tetragonal AlBN₂ (P4̄m2), -3.6% biaxial strain in the (001) plane, other dimensions held by DFT (r2SCAN) (remark: doubtful) -> conduction-band effective mass 0.39 m_e
triclinic Al₅GaAs₄Sb₂ (P1), +2% biaxial strain in the (100) plane by DFT-LDA -> conduction-band effective mass 0.06 m_e
monoclinic K₂Sn₂Se₅ (C2/c), at 4.5 GPa by DFT (r2SCAN) -> conduction-band effective mass 0.41 m_e
cubic perovskite CaSnO₃ (Pm3̄m) by DFT (PBEsol) -> conduction-band effective mass 0.20 m_e
orthorhombic CsBaI₃ (Pnma), -0.75% uniaxial strain along [001] by DFT (PBEsol) -> conduction-band effective mass 0.93 m_e
trigonal In₄Te₂SeS (P3m1), -1.5% biaxial strain in the (0001) plane by DFT (r2SCAN) -> conduction-band effective mass 0.11 m_e
rhombohedral InGa₂AlO₆ (R3), +3% uniaxial strain along [1-100], other dimensions held by DFT (PBEsol) -> conduction-band effective mass 0.23 m_e
BaSrZr2O6 (P4/mmm) by DFT (PBEsol) -> conduction-band effective mass 0.48 m_e
tetragonal HfZrGeTiO₈ (I4̄) by DFT (PBE) -> conduction-band effective mass 2.60 m_e
KNbO3 (P4mm), -1.5% uniaxial strain along [110] by DFT-LDA (remark: doubtful) -> conduction-band effective mass 0.40 m_e
orthorhombic AgGaSeS (I2₁2₁2₁) by DFT-LDA -> conduction-band effective mass 0.07 m_e
Na3AsS3 (R3c) by DFT (PBEsol) -> conduction-band effective mass 1.04 m_e
Ag3NbS4 (P-43m) by AM05+U -> conduction-band effective mass 1.41 m_e
elpasolite Cs₂LiYCl₆ (Fm3̄m) by DFT (PBEsol) -> conduction-band effective mass 1.22 m_e
trigonal In₅AlP₅As (P3m1), +0.8% uniaxial strain along [1-100] by DFT (r2SCAN) -> conduction-band effective mass 0.08 m_e
2H-SiC (P63mc), +1.6% biaxial strain in the (10-10) plane by DFT (PBEsol) -> conduction-band effective mass 0.36 m_e; vs measured: unstrained SiC (phase not stated): electron mass 0.6 m_e (mean value)
orthorhombic Sn₂SSe (Pmn2₁), +1.5% biaxial strain in the (010) plane by DFT-LDA -> conduction-band effective mass 0.19 m_e
monoclinic GaSc₃N₄ (Pm) by DFT (r2SCAN) -> conduction-band effective mass 0.63 m_e
SrAl2HfO6 (R32) by mBJ -> conduction-band effective mass 0.81 m_e
tetragonal Zn₂SSe (P4̄m2), +1% biaxial strain in the (001) plane by GLLB-SC -> conduction-band effective mass 0.15 m_e
Sn2GaTaO6 (P4/mmm) by DFT (PBEsol) (remark: doubtful) -> conduction-band effective mass 0.41 m_e
BiSbTe₃, 2D sheet, +0.5% biaxial strain in its plane by DFT (PBEsol) -> conduction-band effective mass 0.09 m_e
cubic Na₂PtI₆ (Fm3̄m) by DFT (PBE) (remark: doubtful: the gap is so narrow that the bands may be inverted) -> conduction-band effective mass 0.30 m_e
orthorhombic Sn₂GeSiO₈ (Cmm2) by mBJ -> conduction-band effective mass 0.30 m_e